Calculated properties

Within PBEsol on r²SCAN geometries, cobalt diffusion by exchange with a vacancy in orthorhombic Si₂Ti [Cmcm] (on the Ti site, paired with a V_Ti, axes a < c < b, rich limits from the pure elements or spontaneous vacancy formation, competing phases ignored) (remark: the same calculation in r2SCAN missed its lab check; an upper bound; a lower path may be missing; diffusion in real samples may be far faster) is found to have an activation energy of diffusion with equilibrium vacancies (Ti-rich) of 6.96 eV and an activation energy of diffusion with equilibrium vacancies (Si-rich) of 4.95 eV. Within ωB97X-D3(BJ), gaseous SbCl2(NEt2)⁺ (doublet, cation of: dichloro(diethylamido)antimony) (remark: the ion is at best metastable) is found to have a highest Hirshfeld spin population on one Cl atom of 0.03 and a Hirshfeld spin population on the diethylamido ligand of 0.96. Within r²SCAN+rVV10, the band of the bend of CH bonded to two C and Ru (mixed with the C-C stretch of CH bonded to two C and Ru; the 2nd highest in wavenumber of 7 such; 2 modes per cell) at the reacting site after the step C5H5* → C5H4* + H* (earlier: Cp is adsorbed alone) on bare Ru(0001) (1.0 nm² cell) (remark: the product may have lower forms) is found to have a share of the named motion in the band of 61 %. Within rev-vdW-DF2 on r²SCAN+rVV10 geometries, the reaction Hf-O + NH3 → Hf-NH2 + H-O of one molecule with one Hf-O bond in Hf₂Si₂O₅N₂ with an amorphous structure (attack on the Hf of an HfO6 unit at one 2.02 Å bond chosen for a low saddle point, leaving O shared by 2 Hf with a bridging angle of 104°) (remark: barely checked against measurements; a learned potential made the glass; other bonds change too; probably about 0.2 eV too low, to judge by coupled cluster on molecules; the search is unsure in glasses with a metal; includes a lasting rearrangement of the glass) is found to have a transition-state energy (relative to the free gas and the empty glass) of 0.13 eV.